First-principles data

perovskite CaTiO3 with 1 Ti replaced by In and 1 O by F in a supercell of 8 formula units, lowest-energy configuration found, zero stress, space group P1, pseudocubic axes with a ≤ b ≤ c by GGA-PBEsol (remark: the same calculation in PBEsol on the r2SCAN+rVV10 structure missed its lab check) -> clamped-ion permittivity ε∞,a 5.64, ε∞ (E ∥ b) 5.65, ε∞ along c 5.43
Pt-adatom defect on free-standing monolayer PdSe2 in the pentagonal phase by HSE (remark: the same atoms are lower as another defect; such sites, shapes and spins missed their lab check) -> M_tot (spin only, q = -1) 1 μB, Pt–Se bond length to the nearest neighbor (q = -1) 2.36 angstrom, Bader charge of Pt for the defect in charge state -1 -0.06 e, M_tot (spin only, q = -2) 0.0 μB, Pt–Se bond length to the nearest neighbor (q = -2) 2.35 angstrom, Bader charge of Pt for the defect in charge state -2 -0.11 e
bare ruthenium (0001) substrate, band of the bend of CH bonded to two C and Ru (mixed with the bend of CH bonded to two C; the 2nd highest in wavenumber of 6 such; one mode per cell) at the reacting site before the step C5H5* + H* → CpH (earlier: CpH dissociates at a bond to H), supercell cross-section 1.0 nm² by r2SCAN+rVV10 (remark: such values missed their lab check in r2SCAN+rVV10) -> band position (harmonic approximation) 1239 cm-1, harmonic frequency of the deuterated isotopologue (D replacing H) 970 cm-1
niobium arsenide (NbAs) (I41md, tetragonal), suspended (112)-oriented film, 0.68 nm in thickness,, asymmetric slab of 6 atomic layers, ordered H adlayer of 3.2 atoms/nm² on the Nb-terminated top surface, T = 300 K, transport along [11-1] by r²SCAN (remark: not checked against measurements; magnetic here, unlike the bulk, perhaps spuriously; functionals differ widely on its moments) -> ballistic conductance per width G/W at -0.2 eV relative to the Fermi level 1.55 G₀/nm, ballistic conductance per width G/W at -0.1 eV relative to the Fermi level 0.890 G₀/nm, ballistic conductance per width G/W at +0.1 eV relative to the Fermi level 1.18 G₀/nm, ballistic conductance per width G/W at +0.2 eV relative to the Fermi level 2.24 G₀/nm
4H-silicon carbide (P63mc, hexagonal), Si-site Ag, 4H polytype, charge -2, spin 1/2, on the hexagonal site of Si, about C1 symmetry, nucleus: Si with 4 C at 1.81 to 1.90 Å, 1.81 Å from the atom with the most spin, mean of 2 alike by r2SCAN on HSE06 geometries (remark: the isotropic part lacks core polarization) -> A_iso(²⁹Si) 15.8 MHz, ²⁹Si anisotropic HFCC A_aniso (A∥ = A_iso + 2A_aniso) 0.24 MHz
hydroxylated anatase TiO2(001) at a terminal OH coverage of 4.7 nm⁻², N atom (in C8H26N4Zr; bonded to 2 C and Zr; one of 2 alike) of reacted Zr(NMe2)4 (turned into C8H26N4Zr (with H2 from the slab, on O)), surface coverage 0.78 nm⁻² by r2SCAN ΔSCF on r2SCAN+rVV10 geometries (remark: its lab check passed, but had no case like this; the real surface's full reconstruction is left out; other products may be lower) -> N 1s binding energy (referenced to the vacuum level of the adsorbate-free surface, calibrated to one measured line) 403.13 eV
diamond (carbon), As-vacancy complex (As_C–v_C), N↑ − N↓ equivalent to 2 μB at q = +1 and 1 μB at q = 0 by DD-r2SCAN (remark: the carrier changes its orbital on the way; such barriers missed their lab check, and real ones can be far lower) -> classical hole capture barrier at charge 0 from the configuration coordinate diagram 1.19 eV, ΔEb for h⁺ capture (Marcus), initial charge state 0 1.03 eV
amorphous In-Ga-Zn-O (In:Ga:Zn = 1:1:4), O atom (bonded to 1 In and 2 Ga; 2.96 Å from the defect) at an O vacancy holding one H (charge -1; as H on metal; the missing O was bonded to 1 Ga and 2 Zn; nearest metals Zn at 1.4 Å, Ga at 1.8 Å, Zn at 2.0 Å, Zn at 3.4 Å and In at 3.6 Å) by r²SCAN (remark: not checked against measurements; a learned potential made the glass; it may ionize in a larger cell; metals trap two of the electrons, and in HSE06 such forms are almost never as stable as charge +1; without the cell's charged background, about 0.2 eV higher per unit of positive charge; with the core hole its sign may differ) -> O 1s BE shift (initial state only) vs. mean O BE of the defect-free film -0.43 eV, change in the atom's initial-state O 1s binding energy on introducing the defect -0.32 eV